First-principles data

Calculations on gaseous CF3C≡CF (name: tetrafluoropropyne) with PBE0-D3(BJ)//ωB97X-D3(BJ) (remark: this method's mean absolute error is over its lab check's limit) yield an adiabatic electron affinity of 0.86 eV.
Calculations on gaseous CF3CHF (name: 1,2,2,2-tetrafluoroethyl radical) with r2SCAN-D4//ωB97X-D3(BJ) (remark: this method's mean absolute error is over its lab check's limit) yield an adiabatic electron affinity of 1.29 eV.
With B2GP-PLYP-D3(BJ)//ωB97X-D3(BJ), we obtain for gaseous ZrCp(OH)3 (name: (cyclopentadienyl)trihydroxozirconium) (remark: not checked against measurements; the ion is at best metastable) an adiabatic electron affinity of -0.50 eV and an anion vertical detachment energy of 0.77 eV.
Calculations on gaseous WCl4(PMe3) (name: tetrachloro(trimethylphosphine)tungsten) with ωB97M-V//ωB97X-D3(BJ) (remark: not checked against measurements) yield an adiabatic electron affinity of 2.17 eV.